First-principles data

r2SCAN+rVV10 predicts that a rutile TiO$_{2}$ supercell (16 formula units) containing 1 interstitial H plus 1 In substituting for Ti (most stable configuration found, fully relaxed cell, P1 symmetry) (remark: not checked against measurements; the rutile cell can't hold a distortion that may lower it) has an effective coordination number (ECN) of indium of 6, a maximum displacement d$_{max}$ of In from its ideal site of 0.01 Å, a maximum displacement d$_{max}$ of O from its ideal site of 0.20 Å, a ⟨H–X⟩ bond length of 0.979 Å, a minimum bond length around H of 0.979 Å and an effective coordination number (ECN) of hydrogen of 1.